DFT results

Crystal  Space group  Theory  Result
Ag2 S6 Sc1 Ti2  P3̄1m  DFT (r2SCAN)  d ln M/d ln V 1.86; bulk modulus 66.6 GPa
Ac1 Te6 Tl3 U2  C2/m  r²SCAN+rVV10  formation energy -0.99 eV atom⁻¹
Ca6 In5 Pd1  Immm  DFT (r2SCAN)  interband ε_2 at 3 eV 7.8; interband ε_2 at 5 eV 4.6
Ag4 Au1 Mg5  P4/mmm  DFT (r2SCAN)  mean Bader charge on magnesium atoms 1.57 e; mean Bader charge on silver atoms -1.50 e; mean Bader charge on gold atoms -1.82 e
Ag3 In1 Sc1  Cmcm  DFT (r2SCAN)  width of the hyperbolic frequency range 0.00 eV; absorptive part ε_2 of the interband dielectric function averaged from 800 to 2500 nm 32
Ac1 F6 Li1 Ni1  P312  r²SCAN+U  electron density-of-states effective mass 18 m_0; CB effective density of states at 300 K 1.9e+21 per cm³; energy separation to the next conduction band of the same spin 0.00 eV; energy offset to the CBM of the other spin channel 0.47 eV; hole effective mass 20 m_0; density of states effective mass of holes 15 m_0
Ge1 O4 V1  Cmmm  hybrid DFT (HSE06)  computed direct band gap 3.00 eV
Ru-1212 (Sr₂EuCu₂RuO₈)  P4/mmm  r²SCAN+U  5d orbital population per Eu atom (occupied states) 1.2; occupied Eu 5d band center relative to the valence band maximum -3.39 eV; 4f orbital population per Eu atom (occupied states) 6.3; occupied Eu 4f band center relative to the valence band maximum -1.11 eV; 3d orbital population per Cu atom (occupied states) 9.2; occupied Cu 3d band center relative to the valence band maximum -3.75 eV
As1 Na4 Pu3 S8  R3̄m  DFT (r2SCAN)  magnetic moment on the plutonium atom 4.72 Bohr magnetons; magnetic moment on the arsenic atom 0.04 Bohr magnetons
Bi1 K3 Pm2 Se6  C2/m  r²SCAN+rVV10  hole mass along the a-axis 1.2 m_0; hole effective mass along the b axis 1.3 m_0; hole effective mass perpendicular to the ab plane 9.8 m_0
As2 Fr1 O8 Ta1  C2/m  DFT (r2SCAN)  2p orbital population per O atom (occupied states) 5.0; occupied O 2p band center relative to the valence band maximum -2.28 eV
Ni4 Si4 Sr1  P4₂/nmc  DFT (r2SCAN)  optical reflectivity R at 450 nm 51 %; optical reflectivity R at 550 nm 52 %; optical reflectivity R at 633 nm 54 %; optical reflectivity R at 650 nm 53 %
Cs1 H1 Se1  P2₁/m  r²SCAN+rVV10 shifted to the HSE06 gap  direct-transition absorption onset at α = 1 × 10⁴ cm⁻¹ 4.07 eV; computed absorption onset energy minus bandgap 0.66 eV; direct-transition absorption onset at α = 10 × 10⁴ cm⁻¹ 4.95 eV; α_dir(589 nm) 0.00 per μm; ideal solar conversion efficiency of a 0.5 micron thick PV cell without phonon-assisted absorption 0.4 %
As2 Ba1 Cu1 O7  P2₁/c  DFT (r2SCAN)  ΔE to next VB (same spin) 0.00 eV
Mn2 O5 P1  C2/c  r²SCAN+U  ΔE to next VB (same spin) 0.00 eV
K3 Pa1 S8 Y3  R3̄m  r²SCAN+rVV10 shifted to the HSE06 gap  n_∞ 2.09; electronic part of the relative permittivity (ε_el) 4.38; n(589 nm) 2.24; long-wavelength Δn 0.137; birefringence at a wavelength of 589 nm 0.291; direct-transition absorption onset at α = 1 × 10⁴ cm⁻¹ 2.00 eV